Ni4SnGeO8 [Immm], temperature: 300, mass of: Sn, mass: 47.9 / Boltzmann equation in r2SCAN+U, with Sn's mass set to 47.9 (remark: without scattering by spins) / κph along b (300 K, Peierls–Boltzmann equation, r²SCAN+U, mass substitution on one element) 8.31 W/mK / κL along c at room temperature (r2SCAN+U BTE, modified mass for one element) 8.12 W/mK
rhombohedral MgNi₄O₈ [R3̄m], temperature: 300, mass of: Mg, mass: 96.0 / Boltzmann equation in r2SCAN+U, with Mg's mass set to 96 (remark: without scattering by spins) / κph along b (300 K, Peierls–Boltzmann equation, r²SCAN+U, mass substitution on one element) 27.01 W/mK / κL along c at room temperature (r2SCAN+U BTE, modified mass for one element) 8.40 W/mK
orthorhombic BaNiF₄ [Cmc2₁], temperature: 300, grain: 20, mass of: Ba, mass: 19.0 / Boltzmann equation in r2SCAN+U, with Ba's mass set to 19 (remark: without scattering by spins) / κph along b (300 K, Peierls–Boltzmann equation, r²SCAN+U, mass substitution on one element) 1.59 W/mK / κL along c at room temperature (r2SCAN+U BTE, modified mass for one element) 2.20 W/mK / orientation-averaged lattice thermal conductivity κ_lat with boundary scattering in 20 nm grains and a modified mass for one element (r²SCAN+U, BTE, T = 300 K) 1.44 W/mK
trigonal LaBiMn₄O₁₂ [P3̄1m], temperature: 300, mass of: La, mass: 209.0 / Boltzmann equation in r2SCAN+U, with La's mass set to 209 (remark: without scattering by spins) / κph along b (300 K, Peierls–Boltzmann equation, r²SCAN+U, mass substitution on one element) 9.16 W/mK / κL along c at room temperature (r2SCAN+U BTE, modified mass for one element) 4.49 W/mK
tetragonal Mg₂MnF₆ [P4₂/mnm], temperature: 300, mass of: Mn, mass: 24.3 / Boltzmann equation in r2SCAN+U, with Mn's mass set to 24.3 (remark: without scattering by spins) / κph along b (300 K, Peierls–Boltzmann equation, r²SCAN+U, mass substitution on one element) 10.10 W/mK / κL along c at room temperature (r2SCAN+U BTE, modified mass for one element) 13.91 W/mK
Ba2Cu7(AsO4)6 [P-1], temperature: 300, grain: 50, mass of: Ba, mass: 300.0 / Boltzmann equation in r2SCAN+U, with Ba's mass set to 300 (remark: without scattering by spins) / κph along b (300 K, Peierls–Boltzmann equation, r²SCAN+U, mass substitution on one element) 1.54 W/mK / κL along c at room temperature (r2SCAN+U BTE, modified mass for one element) 1.72 W/mK / orientation-averaged lattice thermal conductivity κ_lat with boundary scattering in 50 nm grains and a modified mass for one element (r²SCAN+U, BTE, T = 300 K) 1.20 W/mK
cubic MgMo₂O₄ [Fd3̄m], temperature: 300, grain: 50, mass of: Mo, mass: 27.0 / Boltzmann equation in r2SCAN+U, with Mo's mass set to 27 (remark: without scattering by spins) / κph along b (300 K, Peierls–Boltzmann equation, r²SCAN+U, mass substitution on one element) 40.00 W/mK / κL along c at room temperature (r2SCAN+U BTE, modified mass for one element) 40.00 W/mK / orientation-averaged lattice thermal conductivity κ_lat with boundary scattering in 50 nm grains and a modified mass for one element (r²SCAN+U, BTE, T = 300 K) 16.19 W/mK
triclinic Cu₁₁Ta₆O₂₆ [P1̄], temperature: 300, mass of: Ta, mass: 50.9 / Boltzmann equation in r2SCAN+U, with Ta's mass set to 50.9 (remark: without scattering by spins) / κph along b (300 K, Peierls–Boltzmann equation, r²SCAN+U, mass substitution on one element) 2.58 W/mK / κL along c at room temperature (r2SCAN+U BTE, modified mass for one element) 3.57 W/mK